Calculated properties

Calculations on the magnesium ruthenium oxide Mg<sub>2</sub>RuO<sub>4</sub> (space group No. 91) with r²SCAN and PBEsol+U yield a maximum thickness-shear-mode (TSM) coupling coefficient k² of 0.0 %, a highest e<sub>31</sub>,f under substrate clamping of 0.02 C/m2 and a maximum thin-film energy harvesting figure of merit of 0.01 GPa. With r²SCAN, we obtain for the calcium yttrium tin oxide CaY<sub>2</sub>SnO<sub>6</sub> (space group No. 146) a maximum thickness-shear-mode (TSM) coupling coefficient k² of 0.7 %, a highest e<sub>31</sub>,f under substrate clamping of 0.27 C/m2 and a maximum thin-film energy harvesting figure of merit of 0.67 GPa. Calculations on the indium aluminum antimonide InAl<sub>2</sub>Sb<sub>3</sub> (space group No. 9) with r²SCAN+rVV10 and r²SCAN yield a maximum thickness-shear-mode (TSM) coupling coefficient k² of 0.2 %, a highest e<sub>31</sub>,f under substrate clamping of 0.09 C/m2 and a maximum thin-film energy harvesting figure of merit of 0.1 GPa. With r²SCAN, we obtain for 19H-carborundum a maximum thickness-shear-mode (TSM) coupling coefficient k² of 0.0 %, a highest e<sub>31</sub>,f under substrate clamping of 0.03 C/m2 and a maximum thin-film energy harvesting figure of merit of 0.01 GPa. With r²SCAN, we obtain for Ba3GeO5 (space group P-43m) a maximum thickness-shear-mode (TSM) coupling coefficient k² of 16.5 %, a highest e<sub>31</sub>,f under substrate clamping of 1.06 C/m2 and a maximum thin-film energy harvesting figure of merit of 7.4 GPa. Calculations on the titanium platinum antimonide Ti<sub>3</sub>Pt<sub>4</sub>Sb<sub>4</sub> (space group No. 121) with r²SCAN yield a maximum thickness-shear-mode (TSM) coupling coefficient k² of 0.8 %, a highest e<sub>31</sub>,f under substrate clamping of 0.33 C/m2 and a maximum thin-film energy harvesting figure of merit of 0.56 GPa. Calculations on HfGeTe4 (space group Cmc21) with r²SCAN+rVV10 and r²SCAN yield a maximum thickness-shear-mode (TSM) coupling coefficient k² of 3.7 %, a highest e<sub>31</sub>,f under substrate clamping of 0.23 C/m2 and a maximum thin-film energy harvesting figure of merit of 0.46 GPa. Calculations on Be2SnGeP4 (space group I-4) with r²SCAN yield a maximum thickness-shear-mode (TSM) coupling coefficient k² of 0.1 %, a highest e<sub>31</sub>,f under substrate clamping of 0.09 C/m2 and a maximum thin-film energy harvesting figure of merit of 0.1 GPa.